First-principles data

SrCa₃S₄ in P4/mmm, +0.75% [110] uniaxial strain by PBEsol → E_strain 0.507 meV per atom, uniaxial stress (tension positive) 0.909 GPa
Ta₃NbCo₄Ge₄ in P-43m, +1% [110] uniaxial strain by PBEsol → E_strain 1.302 meV per atom, uniaxial stress (tension positive) 2.788 GPa
α-germanium selenide in Pnma, -1% [010] uniaxial strain by r2SCAN+rVV10 → E_strain 0.456 meV per atom, uniaxial stress (tension positive) -0.605 GPa
BaSrCu₂S₂F₂ in P4mm, +1.2% [110]/[001] shear strain by PBEsol → E_strain 0.316 meV per atom, shearing stress 0.490 GPa
Al₅Sb₃As₂ in Cm, +1.5% (001) biaxial strain by SevenNet-0 (machine-learned potential) → E_strain 2.902 meV per atom, average in-plane stress (σxx + σyy)/2 (tensile > 0) 1.134 GPa
RhCuTe₄ in P2/m, -0.8% [100] uniaxial strain by SevenNet-l3i5 (machine-learned potential) → E_strain 0.205 meV per atom, uniaxial stress (tension positive) -0.325 GPa
α-cristobalite germanium dioxide, -1.5% (100) biaxial strain by MACE-MPA-0 (machine-learned potential) → E_strain 1.094 meV per atom, average in-plane stress (σxx + σyy)/2 (tensile > 0) -0.746 GPa
BaAg₂Sn₂ in I4/mmm, -0.75% (100) biaxial strain by PET-OMAD-S (machine-learned potential) → E_strain 0.948 meV per atom, average in-plane stress (σxx + σyy)/2 (tensile > 0) -0.783 GPa
In₂SbGaAlAs₅ in Cm, uniaxial strain ∥ [001]: +4.5%, transverse dimensions constant by BEEF-vdW → E_strain 12.47 meV per atom, uniaxial stress (tension positive) 3.113 GPa
rhombohedral tungsten disulfide, uniaxial strain ∥ [1-100]: +2.4%, transverse dimensions constant by r2SCAN+D3(BJ) → E_strain 7.761 meV per atom, uniaxial stress (tension positive) 5.745 GPa
Pt₆CdAg₃ in Pm, +2.25% (010) biaxial strain by r2SCAN (remark: doubtful) → E_strain 15.73 meV per atom
10H-silicon carbide in P3m1, +1% (10-10) biaxial strain by PET-OMat-S (machine-learned potential) → E_strain 3.426 meV per atom, average in-plane stress (σxx + σyy)/2 (tensile > 0) 5.128 GPa
tetragonal silver indium selenide, -1.5% [110] uniaxial strain by GAM → E_strain 0.867 meV per atom, uniaxial stress (tension positive) -0.557 GPa
Sn₂Si₇C in R3m, ε_biax = +1.5% in the (0001) plane, all other strains zero by GFN1-xTB (tight binding) → E_strain 5.604 meV per atom, average in-plane stress (σxx + σyy)/2 (tensile > 0) 2.788 GPa
L12 NbIr₃, +0.75% (001) biaxial strain by SevenNet-l3i5 (machine-learned potential) → E_strain 1.914 meV per atom, average in-plane stress (σxx + σyy)/2 (tensile > 0) 2.647 GPa
β-vanadium pentoxide, +2.4% [100] uniaxial strain by rVV10 → E_strain 2.711 meV per atom, uniaxial stress (tension positive) 2.885 GPa